{"formula": "Ta7BiGa4C4", "sg": "Cm", "case": "close pair", "xc": "TM", "electronic density of states near the Fermi level (within about 0.4 eV) [states/eV per atom]": 0.349}
{"formula": "Zr₄PN₂", "sg": "Cmcm, No. 63", "case": "point defect O_N, 1 out of 8", "xc": "GGA-PBEsol", "electronic density of states near the Fermi level (within about 0.4 eV) [states/eV per atom]": 0.458}
{"formula": "Mg₅Y₆Bi", "sg": "Immm, No. 71", "case": "point defect v_Y× (next to 1 Bi, 7 Mg and 6 Y), periodic cell with 24 atoms", "xc": "HSE", "electronic density of states near the Fermi level (within about 0.4 eV) [states/eV per atom]": 0.703}
{"formula": "Sc₃Pd₄Ag", "sg": "R-3m, No. 166", "case": "point defect Cu_Pd (next to 3 Ag, 6 Pd and 5 Sc), 1 out of 16", "xc": "OFR2", "electronic density of states near the Fermi level (within about 0.4 eV) [states/eV per atom]": 0.586}
{"formula": "cubic zirconium nitride", "case": "point defect Cr_Zr, dopant: Cr, 12.5%", "xc": "HSE", "electronic density of states near the Fermi level (within about 0.4 eV) [states/eV per atom]": 0.276, "spin polarization P close to the Fermi level [%]": -1.01, "M_tot per cell [μB]": 2.384, "largest single-site spin moment (m_max) [μB]": 2.526}
{"formula": "Ti3Al2", "sg": "R-3m", "xc": "r²SCAN", "electronic density of states near the Fermi level (within about 0.4 eV) [states/eV per atom]": 0.625, "spin polarization P close to the Fermi level [%]": -10.36, "largest single-site spin moment (m_max) [μB]": 0.848}
{"formula": "C11b Cr₂Al", "case": "point defect Be_Al, dopant: Be, 20%", "xc": "DFT-LDA", "electronic density of states near the Fermi level (within about 0.4 eV) [states/eV per atom]": 0.752}
{"formula": "mitrofanovite Pt₃Te₄", "xc": "v2-sregTM", "electronic density of states near the Fermi level (within about 0.4 eV) [states/eV per atom]": 0.347}